Compound, Symmetry, Functional, Remark, Result
CsPuSnCl₆, C2, r2SCAN+rVV10, -, density 3.58 g/cc
Sr₂NiCu₃, Fmmm, r²SCAN, -, C_abs/V of a small sphere in water (400–700 nm) 20 μm²/μm³; C_abs/V of a small sphere in water (700–1350 nm) 8.3 μm²/μm³
RbDy(SO4)2, Pnna, r2SCAN shifted to the HSE06 gap, 4f levels left out, photon energy hν at the 1 per micron onset of direct absorption 7.93 eV; calculated energy difference ΔE (absorption onset minus band gap) 0.15 eV; photon energy hν at the 10 per micron onset of direct absorption 8.26 eV; direct absorption coefficient at 589 nm 0.00 per μm; ideal solar cell efficiency for a 0.5 μm thick absorber with direct absorption only 0.0 %
V3OF11, P21, HSE, -, calculated electronic band gap 3.85 eV
NaBa₂NpO₆, C2/m, r²SCAN, -, ΔHf -2.92 eV atom⁻¹
Ba₄AuGa, C2/c, r²SCAN, -, Ga 4p electron count per atom (filled states) 3.4; barycentre of the filled part of the Ga 4p band referenced to the Fermi energy -0.73 eV
KLiPtBr₆, P312, r2SCAN+rVV10, -, hole effective mass mh* in the (001) plane 4.7 m_e; c-axis hole effective mass 2.3 m_e
La₃IrPd₂, Cmmm, r²SCAN, -, CIE 1976 lightness 77; CIELAB red-green coordinate a* -3; yellowness (b*) 3; CIELAB chroma 4
Ta6AlSi, Pm-3, r²SCAN, -, ⟨q_Bader⟩(Ta) 0.17 e; ⟨q_Bader⟩(Al) 0.19 e; ⟨q_Bader⟩(Si) -1.22 e
TbNi₄Au, F4̄3m, r²SCAN, -, mean Bader basin volume V_Bader of Tb 14.2 Å3; mean Bader basin volume V_Bader of Ni 12.3 Å3; mean Bader basin volume V_Bader of Au 19.7 Å3
La₅Co₂Pd, I4/mcm, r²SCAN, -, La 5d projected DOS at the Fermi level (states/eV per La atom) 0.83; La 4f projected DOS at the Fermi level (states/eV per La atom) 0.092; Co 3d projected DOS at the Fermi level (states/eV per Co atom) 0.39; Pd 4d projected DOS at the Fermi level (states/eV per Pd atom) 0.088
C28H40NiO2P2, P-1, r2SCAN+rVV10, -, ΔHf -0.14 eV atom⁻¹
Y5Co2Al, I4/mcm, r²SCAN, -, calculated electronic band gap 0.00 eV
Ta₂VPt, P4₂/mmc, r²SCAN, -, reflectivity for light of wavelength 450 nm 63 %; reflectivity for light of wavelength 550 nm 62 %; reflectivity for light of wavelength 633 nm 63 %; reflectivity for light of wavelength 650 nm 63 %
Ag₂PbTiF₈, P2/m, r²SCAN, -, ΔHf -2.54 eV atom⁻¹
Y₂ScAgO, P4/mmm, r²SCAN, -, mean atomic volume 19.9 Å^3/atom
wurtzite-stannite copper cadmium tin sulphide, -, r²SCAN, -, elastic stiffness constant C44 22.1 GPa; elastic stiffness constant C55 20.6 GPa; elastic stiffness constant C66 22.6 GPa
Sr₂Ni₃Si₂, Pmma, r²SCAN, -, mean atomic volume 19.0 Å^3/atom
BaNiPdAs₂, I4̄m2, r²SCAN, -, Re εr at 633 nm wavelength -0.08; imaginary part of the relative permittivity at 633 nm 5.7
Fr2HgH4, Pnma, r²SCAN, -, ΔHf -0.17 eV atom⁻¹
MgMn₄S₈, R3̄m, r²SCAN, -, elastic stiffness constant C11 113 GPa; elastic stiffness constant C12 33.3 GPa; elastic stiffness constant C13 22.5 GPa; elastic stiffness constant C33 64.8 GPa; elastic stiffness constant C44 23.7 GPa; elastic stiffness constant C14 -3.2 GPa
scheelite-type yttrium vanadate, -, r2SCAN shifted to the HSE06 gap, -, photon energy hν at the 1 per micron onset of direct absorption 4.52 eV; calculated energy difference ΔE (absorption onset minus band gap) 0.12 eV; photon energy hν at the 10 per micron onset of direct absorption 4.80 eV; direct absorption coefficient at 589 nm 0.00 per μm; ideal solar cell efficiency for a 0.5 μm thick absorber with direct absorption only 0.0 %
Ba₂PdO₂F₂, I4/mmm, r²SCAN, -, principal component of the electric field gradient at the barium site -8.79 ×10²¹ V/m²; EFG asymmetry (Ba) 0.00; magnitude of e²qQ/h at the Ba site 50.2 MHz; highest NQR transition frequency for Ba 25.1 MHz; principal component of the electric field gradient at the oxygen site 16.9 ×10²¹ V/m²; EFG asymmetry (O) 0.11
Ba₄SnSb₄, P4₂/nmc, r2SCAN+rVV10, -, E_above_hull 16 meV atom⁻¹; cohesive energy Ec 3.70 eV atom⁻¹; density 5.19 g/cc; ΔEf with SOC -1.087 eV atom⁻¹
K₂Y₄Cu₄S₉, C2/m, r2SCAN+SOC, -, magnitude of the valence-band spin splitting 0.00 meV; linear-in-k valence-band spin-splitting parameter 0.00 eV Å; spin splitting ΔCB 0.00 meV; coefficient α of the linear-in-k spin splitting in the conduction band 0.00 eV Å
MnCo₂InC, P4/mmm, r²SCAN, -, unscreened plasma energy of the conduction electrons 1.84 eV; lowest volume plasmon energy Ep 15.78 eV; solar energy absorption of an opaque layer 52 %; visible light transmittance of a 10 nm film 27 %; mean interband ε″ (800–2500 nm) 25
CuGeF₅, Immm, r2SCAN shifted to the HSE06 gap, -, calculated energy difference ΔE (absorption onset minus band gap) 0.01 eV; photon energy hν at the 10 per micron onset of direct absorption 1.56 eV; direct absorption coefficient at 589 nm 9.6 per μm; ideal solar cell efficiency for a 0.5 μm thick absorber with direct absorption only 30.9 %
In(IO₃)₂(OH)·H₂O, P1̄, r2SCAN+rVV10, -, In 5s electron count per atom (filled states) 0.5; centroid of the occupied In 5s PDOS (E_VBM = 0) -5.33 eV; In 5p electron count per atom (filled states) 0.8; centroid of the occupied In 5p PDOS (E_VBM = 0) -3.77 eV; H 1s electron count per atom (filled states) 0.3; centroid of the occupied H 1s PDOS (E_VBM = 0) -5.99 eV
Cs2CdI2Cl2, I4/mmm, HSE, -, calculated min. direct gap 3.41 eV; calculated E_gap with SO coupling 3.09 eV; calculated lowest direct bandgap including spin-orbit interaction 3.09 eV
Ba₄In₂O, P2₁/m, r²SCAN, -, mean atomic volume 41.0 Å^3/atom
La₆CuSn₂, P6̄2m, r²SCAN, -, net μ_spin (SOC) 1.45 μB per formula unit
high-temperature Ba₃Y(BO₃)₃, -, r²SCAN, -, density-of-states mass of conduction electrons 2.7 m_e; CB effective density of states at 300 K 1.1e+20 per cm³; energy distance from the lowest conduction band to the next 0.00 eV; effective hole mass 6.5 m_e; density-of-states mass md* for holes 14 m_e; VB effective density of states at 300 K 1.4e+21 per cm³